Calculated properties

| Compound | Method | Result |
|---|---|---|
| Si hopping along Si⁰-Si³⁺-O at a Si(110)/SiO2 interface, model H (entry 38: Si-Si 2.33 Å, Si-O-Si 137°) | PET-MAD (a learned potential) | formation energy with the atom's chemical potential taken in crystalline Si 3.00 eV; reaction energy of the hop 0.803 eV |
| S migration along the Si¹⁺–O–Si⁴⁺ path at the Si(110)/SiO₂ interface (model C, crossing 10, ∠Si–O–Si = 135°) | PET-MAD (a learned potential) | formation energy with the atom's chemical potential taken in crystalline Si 1.55 eV; Em 0.781 eV |
| Sb hopping along Si³⁺-O-Si⁴⁺ at a thick rough Si(001)/SiO2 interface, model E (across 7: Si-O-Si 129°) | HSE06 (CP2K, on a learned potential's structure, spin orbit: False) | formation energy with the atom's chemical potential taken in crystalline Si 2.17 eV; Em 1.17 eV |
| Ge hopping along Si⁰-Si³⁺-O at a Si(110)/SiO2 interface, model G (entry 7: Si-Si 2.42 Å, Si-O-Si 128°) at +4.0% strain | PET-MAD (a learned potential) | formation energy with the atom's chemical potential taken in crystalline Si 1.68 eV; reaction energy of the hop 0.628 eV |
| C diffusion step via Si⁰–Si³⁺–O at the SiO₂/Si(110) interface (model D, entry 28, d(Si–Si) = 2.34 Å, ∠Si–O–Si = 139°) | PET-MAD (a learned potential) | formation energy with the atom's chemical potential taken in crystalline Si 0.761 eV; reaction energy of the hop 3.82 eV |
| P hopping along Si⁰-Si³⁺-O at a Si(111)/SiO2 interface, model A (entry 13: Si-Si 2.34 Å, Si-O-Si 133°) at -8.5% strain | PET-MAD (a learned potential) | formation energy with the atom's chemical potential taken in crystalline Si 2.23 eV; reaction energy of the hop 2.79 eV |
| lead diffusion step along Si(2+)-O-Si(4+) at a rough SiO₂-on-Si(001) interface (across 26, Si-O-Si angle 159 degrees) | PET-MAD (a learned potential) | formation energy with the atom's chemical potential taken in crystalline Si 1.76 eV; reaction energy of the hop 0.557 eV |